With r²SCAN+rVV10, we obtain for K2BaCeSe4 (P2/m) a m_h* (⊥ bc plane) of 0.65 m₀, a hole effective mass along [010] of 1.6 m₀ and a m_h* along c of 2.3 m₀.

Calculations on C18H18N8Pd (P-1) with r²SCAN+rVV10 yield a hole effective mass m_h* at 6° from the (100) normal of 4.6 m₀, an effective hole mass 16° away from the [011] direction of 23 m₀ and an effective hole mass 9° away from the [01−1] direction of 48 m₀.